Computed values

- Nd₂Co₂Ga (space group No. 71), (1 1 2) surface: r2SCAN specific surface energy 1.1 J/m²
- Ni₅B₂ (space group No. 15), Neᵢ defect: r2SCAN E_bind (single Ne interstitial) -5.91 eV, excess volume of the cell with one added Ne atom over the pristine cell 14.4 Å^3, net cell magnetic moment change ΔM for one added Ne atom 0.00 Bohr magnetons
- GaAl3O6 (space group P-1), interstitial S: the study of a defect (r2SCAN, against HSE06's band edges) defect formation energy for a midgap Fermi level, minimized over the allowed atomic chemical potentials 5.44 eV, interstitial formation energy at mid-gap (elemental reference) 5.44 eV
- lautite (CuAsS) (space group No. 62): r2SCAN+rVV10 weighted surface energy γ̄ (Wulff shape) 0.63 J/m², fractional area of the dominant set of symmetry-equivalent faces on the Wulff polyhedron 15 %, flatness of the Wulff construction 1.076, elongation of the equilibrium crystal shape 1.03, Wulff shape sphericity Ψ 0.96, formation energy of a 5 nm nanoparticle -0.142 eV/atom
- Pt₅PbSi (space group No. 123), (0 0 1) surface: RPBE (remark: on the Pt side of (001), next to Pt) activation barrier Ea for dissociating gaseous H₂O on the surface, calculated with the RPBE functional 0.72 eV, RPBE energy barrier for H₂O dissociation from the molecularly adsorbed state 0.85 eV, transition-state energy ETS for dissociative adsorption of H₂O with the RPBE functional 0.72 eV, E_ads(dissociated H₂O, adjacent fragments, RPBE) 0.25 eV
- MgInGaTe₄ (space group No. 82): HSE06+D3 formation energy per atom -0.6 eV/atom
- Ti₆C₃O₂ (space group No. 12), (1 3 1) surface: r2SCAN work function Φ 3.1 eV
- Ag2InGaTe4 (space group I-4): r2SCAN ε∞ (r2SCAN) 9.84
- CaBi₂Se₄ (space group No. 10), (1 0 2̄) surface: r2SCAN (remark: may be polar) specific surface energy 0.7 J/m²
- SnGe7Te8 (space group R3m), interstitial H: the study of a defect in HSE06 (with r2SCAN+rVV10's lattice and size correction) HSE06 ΔE_form(H_i, q = +1) at the top of the valence band with the chemical potential taken from H₂ gas 1.80 eV
- CdAl₄Sb₄S (space group No. 160): HSE06+D3 computed min. direct gap 1.41 eV, bandgap calculated with spin–orbit coupling (SOC) 1.19 eV, theoretical density 4.47 g/cm3, E_compound − E_competing phases 28 meV/atom
- CuAu-ordered GaAlAs2 (space group P-4m2), neutral Ga vacancy, Ga-rich: r2SCAN E_form 4.1 eV
- β-sodium aluminum dioxide, (1 0 0) surface: r2SCAN+rVV10 specific surface energy 1.5 J/m²
- TiTaN₂ (space group No. 123): r2SCAN mean atomic volume 10 Å^3/atom
- Sc₅SiTe₅ (space group No. 12): r2SCAN+rVV10 rigidity modulus 40 GPa, Young's modulus E 99 GPa
- indium triphosphide (space group No. 166): r2SCAN+rVV10 bulk elastic modulus 63 GPa